Calculated properties

amorphous InGaZnO4 of low density (5.24 g/cm³), O atom (bonded to 1 Ga and 2 Zn; 3.48 Å from the defect) at an O vacancy (charge +2; the missing O was bonded to 1 In and 3 Zn; nearest metals In at 2.2 Å, Zn at 2.3 Å, Zn at 2.4 Å, Zn at 2.5 Å and Ga at 3.6 Å) by r2SCAN (remark: such values missed their lab check; a learned potential made the glass; includes a lasting rearrangement of the glass) -> ¹⁷O quadrupolar coupling constant C_Q 4.80 MHz, quadrupole asymmetry parameter η 0.39
amorphous In2O3, O atom (bonded to 4 In; 2.95 Å from the defect) at interstitial H (charge -1; as H on metal; nearest metals In at 2.0 Å, In at 2.0 Å, In at 2.6 Å, In at 2.8 Å and In at 3.4 Å) by HSE06 on r2SCAN geometries (remark: such values missed their lab check; a learned potential made the glass; usually not the lowest form at this charge) -> ¹⁷O quadrupolar coupling constant C_Q -3.59 MHz
amorphous mixed oxide of indium, gallium and zinc in the atomic proportions 3:2:1, O atom (bonded to 2 In and 1 Ga at 1.85 to 2.18 Å), pristine structure from quench run 2 by HSE06 on r2SCAN geometries (remark: such values missed their lab check; a learned potential made the glass) -> ¹⁷O quadrupolar coupling constant C_Q 5.64 MHz
amorphous mixed oxide of indium, gallium and zinc in the atomic proportions 5:1:6, O atom (bonded to 1 In and 3 Zn at 1.95 to 2.13 Å), pristine structure from quench run 1 by r2SCAN with semicore states (remark: such values missed their lab check; a learned potential made the glass) -> ¹⁷O quadrupolar coupling constant C_Q -3.01 MHz
amorphous mixed oxide of indium, gallium and zinc in the atomic proportions 3:1:1, O atom (bonded to 2 In, 1 Ga and 1 Zn; 3.27 Å from the defect) at interstitial H (charge +1; as a hydroxyl; nearest metals Ga at 2.6 Å, In at 2.6 Å, In at 2.6 Å, In at 3.0 Å and Zn at 3.2 Å) by LAK on r2SCAN geometries (remark: such values missed their lab check; a learned potential made the glass) -> ¹⁷O quadrupolar coupling constant C_Q -2.08 MHz
amorphous indium-zinc oxide (1:1 In:Zn), O atom (bonded to 4 In; 3.38 Å from the defect) at an O vacancy holding two H (charge +2; as one H on metal and a hydroxyl; the missing O was bonded to 3 In and 1 Zn; nearest metals Zn at 1.9 Å, In at 2.2 Å, In at 2.2 Å, In at 2.7 Å and Zn at 3.3 Å) by LAK on r2SCAN geometries (remark: such values missed their lab check; a learned potential made the glass; the structure isn't a minimum in HSE06) -> ¹⁷O quadrupolar coupling constant C_Q -0.70 MHz
amorphous mixed oxide of indium, gallium and zinc in the atomic proportions 2:2:1, O atom (neighbours Ga at 1.80 Å (which has 4 O), Ga at 1.80 Å (4 O); 2.92 Å from the defect) at interstitial H (charge -1; as H on metal; nearest metals Ga at 1.7 Å, Zn at 1.8 Å, Zn at 2.7 Å, Ga at 3.0 Å and Ga at 3.1 Å) by r2SCAN (remark: such values missed their lab check; a learned potential made the glass; usually not the lowest form at this charge; the sign means little, as η is near 1) -> ¹⁷O quadrupolar coupling constant C_Q 5.31 MHz, quadrupole asymmetry parameter η 0.95
amorphous mixed oxide of indium, gallium and zinc in the atomic proportions 1:3:2, O atom (bonded to 3 Zn; to 1 Ga and 3 Zn without the defect; 3.46 Å from the defect) at an O vacancy (charge +2; the missing O was bonded to 1 In, 1 Ga and 1 Zn; nearest metals Zn at 2.4 Å, In at 2.9 Å, Ga at 3.2 Å, Ga at 3.3 Å and Ga at 3.4 Å) by LAK on r2SCAN geometries (remark: such values missed their lab check; a learned potential made the glass; the sign means little, as η is near 1) -> ¹⁷O quadrupolar coupling constant C_Q 2.76 MHz
amorphous In-Ga-Zn oxide (In:Ga:Zn = 3:1:2), O atom (bonded to 1 Ga and 2 Zn; to 2 Ga and 2 Zn without the defect; 2.43 Å from the defect) at interstitial H (charge -1; as a hydroxyl; nearest metals Zn at 2.4 Å, Zn at 2.4 Å, In at 2.6 Å, In at 2.7 Å and In at 2.9 Å) by r2SCAN (remark: such values missed their lab check; a learned potential made the glass; the structure isn't a minimum in HSE06; it may ionize in a larger cell; metals trap two of the electrons, and in HSE06 such forms are almost never as stable as charge +1; includes a lasting rearrangement of the glass; the sign means little, as η is near 1) -> ¹⁷O quadrupolar coupling constant C_Q -3.43 MHz, quadrupole asymmetry parameter η 0.90
amorphous mixed oxide of indium, gallium and zinc in the atomic proportions 2:1:1, O atom (bonded to 3 In and 1 Zn; to 2 In and 1 Zn without the defect; 3.63 Å from the defect) at interstitial H (charge -1; as a hydroxyl; nearest metals In at 2.7 Å, In at 2.8 Å, In at 2.9 Å, Ga at 2.9 Å and Ga at 2.9 Å) by r2SCAN (remark: such values missed their lab check; a learned potential made the glass; metals trap two of the electrons, and in HSE06 such forms are almost never as stable as charge +1; includes a lasting rearrangement of the glass; the sign means little, as η is near 1) -> ¹⁷O quadrupolar coupling constant C_Q 2.89 MHz, quadrupole asymmetry parameter η 0.93
amorphous gallium-zinc oxide (1:2 Ga:Zn), O atom (bonded to 3 Zn; 2.95 Å from the defect) at interstitial H (charge -1; as a hydroxyl; nearest metals Zn at 2.4 Å, Ga at 2.4 Å, Zn at 2.4 Å, Zn at 2.7 Å and Zn at 2.7 Å) by r2SCAN (remark: such values missed their lab check; a learned potential made the glass; metals trap two of the electrons, and in HSE06 such forms are almost never as stable as charge +1) -> ¹⁷O quadrupolar coupling constant C_Q 5.11 MHz, quadrupole asymmetry parameter η 0.18
amorphous mixed oxide of indium, gallium and zinc in the atomic proportions 1:1:4, O atom (bonded to 1 In and 3 Zn; 3.18 Å from the defect) at an O vacancy (charge +2; the missing O was bonded to 1 In, 1 Ga and 1 Zn; nearest metals Ga at 1.9 Å, In at 2.1 Å, Zn at 2.3 Å, Zn at 3.2 Å and Zn at 3.3 Å) by LAK on r2SCAN geometries (remark: such values missed their lab check; a learned potential made the glass; includes a lasting rearrangement of the glass) -> ¹⁷O quadrupolar coupling constant C_Q -2.62 MHz
amorphous mixed oxide of indium, gallium and zinc in the atomic proportions 4:2:3, O atom (of a hydroxyl; neighbours Zn at 2.00 Å (which has 4 O), In at 2.13 Å (6 O), In at 2.22 Å (6 O); H at 1.026 Å; 1.03 Å from the defect) at interstitial H (charge +1; as a hydroxyl; nearest metals Zn at 2.2 Å, Zn at 2.6 Å, In at 2.6 Å, In at 2.7 Å and In at 2.8 Å) by HSE06 on r2SCAN geometries (remark: such values missed their lab check; a learned potential made the glass) -> ¹⁷O quadrupolar coupling constant C_Q -3.23 MHz, quadrupole asymmetry parameter η 0.41
amorphous Ga2O3, O atom (bonded to 3 Ga; 3.24 Å from the defect) at interstitial H (charge +1; as a hydroxyl; nearest metals Ga at 2.4 Å, Ga at 2.5 Å, Ga at 2.5 Å, Ga at 2.7 Å and Ga at 2.8 Å) by r2SCAN (remark: such values missed their lab check; a learned potential made the glass) -> ¹⁷O quadrupolar coupling constant C_Q 5.73 MHz, quadrupole asymmetry parameter η 0.65
amorphous mixed oxide of indium, gallium and zinc in the atomic proportions 5:1:3, O atom (bonded to 3 In and 1 Zn; 2.96 Å from the defect) (the lower in coupling of 2 such) at an O vacancy holding one H (charge -1; as H on metal; the missing O was bonded to 1 Ga and 2 Zn; nearest metals In at 1.6 Å, In at 1.8 Å, Zn at 1.9 Å, Zn at 3.5 Å and In at 3.6 Å) by HSE06 on r2SCAN geometries (remark: such values missed their lab check; a learned potential made the glass; it may ionize in a larger cell; metals trap two of the electrons, and in HSE06 such forms are almost never as stable as charge +1) -> ¹⁷O quadrupolar coupling constant C_Q 0.82 MHz
amorphous gallium-zinc oxide (1:1 Ga:Zn), O atom (bonded to 1 Ga and 3 Zn; 2.75 Å from the defect) at interstitial H (charge -1; as a hydroxyl; nearest metals Ga at 2.2 Å, Ga at 2.4 Å, Zn at 2.4 Å, Zn at 2.6 Å and Zn at 2.7 Å) by LAK on r2SCAN geometries (remark: such values missed their lab check; a learned potential made the glass; metals trap two of the electrons, and in HSE06 such forms are almost never as stable as charge +1; includes a lasting rearrangement of the glass) -> ¹⁷O quadrupolar coupling constant C_Q -2.62 MHz